We ran PBE on monoclinic Cd2ZnTe3 (Cm, no. 8) (-1% uniaxial strain parallel to [001]) and found that its harmonic mean of the directional hole effective masses is 0.156 m0, its E_strain is 0.532 meV per atom and its uniaxial stress σ (positive in tension) is -0.434 GPa. When orthorhombic NaH2N (+4.5% uniaxial strain parallel to [001]) is calculated with mBJ (remark: doubtful), the harmonic mean of the directional hole effective masses is 4.687 m0. When trigonal lanthanum lutetium oxide (P3m1, no. 156) is calculated with PBE (remark: doubtful), the harmonic mean of the directional hole effective masses is 1.152 m0. We ran rev-vdW-DF2 on Sc2Ge2Te5 (P-3m1) (+1% biaxial strain in the (0001) plane) and found that its harmonic mean of the directional hole effective masses is 0.745 m0, its E_strain is 1.375 meV per atom and its average in-plane stress (σxx + σyy)/2 (tensile > 0) is 0.799 GPa.